[r2SCAN meta-GGA] Ba3CuO6V in C2/c: net magnetic moment μ = 0.18 μ_B/atom
[HSE06 hybrid DFT] CdMnTe2 in P4/mmm (remark: not the ground state): net magnetic moment μ = 1.22 μ_B/atom
[DFT (PBE)] C6Ni3V2 in Cmmm: net magnetic moment μ = 0.00 μ_B/atom
[DFT (PBE)] Au3Ir3Mn2 in P-4m2, lattice parameters set to Mn2Co3Au3 values: net magnetic moment μ = 0.93 μ_B/atom
[r2SCAN+rVV10] Mg4N4V in P-43m, under biaxial strain of +2.4% in the (001) plane: net magnetic moment μ = 0.11 μ_B/atom
[DFT (PBE)] MnFeCo2 in I-4m2 (remark: not the ground state): net magnetic moment μ = 0.97 μ_B/atom
[DFT (PBEsol)] Mn2Sb in P4/nmm (remark: not the ground state): net magnetic moment μ = 1.67 μ_B/atom; vs measured: saturation moment per atom = 0.627 μB (0 K, absolute saturation)
[DFT (PBEsol)] FeMn6Pt in Cmcm (remark: doubtful): net magnetic moment μ = 0.21 μ_B/atom
[DFT-LDA] NbMo2CrN4 in P2/m, -1.5% biaxial strain in the (100) plane: net magnetic moment μ = 0.00 μ_B/atom
[WC] Fe in Fm-3m (remark: doubtful): net magnetic moment μ = 0.00 μ_B/atom; vs measured: Fe (Im-3m): saturation moment per atom = 2.2 μB (bulk)
[DFT (PBEsol)] O2V in P42/mnm, lattice parameters set to TaO2 values: net magnetic moment μ = 0.33 μ_B/atom
[DFT (PBEsol)] CdO4SrV in I4mm: net magnetic moment μ = 0.12 μ_B/atom
[DFT-LDA] SbSe4V in P-6m2, biaxially strained by +2% in the (0001) plane, cell otherwise fixed: net magnetic moment μ = 0.14 μ_B/atom
[DFT (PBEsol)] Bi2GdIO4 in P4/mmm: net magnetic moment μ = 0.88 μ_B/atom
[LAK] Fe5CdO8 in F-43m, at 6 GPa: net magnetic moment μ = 1.00 μ_B/atom
[HSE06 hybrid DFT] Mn2O8Sr3 in R-3m: net magnetic moment μ = 0.31 μ_B/atom